Calculated properties

Formula  Space group  Functional  Modulus of rigidity [GPa]  Young's modulus [GPa]
Y₃Sn₄  Cmcm  r2SCAN  39  98
Ag2MgSnS4  I-4  r2SCAN+rVV10  13  37
RbMg₄As₂P  P4/mmm  r2SCAN+rVV10  20  50
Hf₄AlN₂  Cmcm  r2SCAN  106  267
CdInSbTe  Pmn2₁  r2SCAN  18  47
Ti4Cu2O  Fd-3m  r2SCAN  88  224
Pd₄AuCd₃  Pmmm  r2SCAN  45  121
Sr₂NiGa  R3m  r2SCAN+rVV10  6  18